HoCdRhO4 [Imma, #74] was studied in DFT-r2SCAN, where its bulk modulus B equals 129 GPa.
Within DFT-r2SCAN, Ti3Ni3Ge2Si [P-62m, #189] is found to have a bulk modulus B of 177 GPa.